First-principles data

gaseous ClF5⁺, doublet, cation of: chlorine pentafluoride by ωB97X-D3(BJ) => q_Hirshfeld(Cl) 0.79 e, minimum Hirshfeld charge on a single F atom 0.03 e, Hirshfeld charge of the most positive fluorine atom 0.08 e, Hirshfeld spin on Cl 0.34, minimum F atomic spin population (Hirshfeld) -0.01, maximum Hirshfeld spin population ρs(F) 0.17
gaseous ClF, name: chlorine monofluoride by ωB97X-D3(BJ) => q_Hirshfeld(Cl) 0.09 e, q_Hirshfeld(F) -0.09 e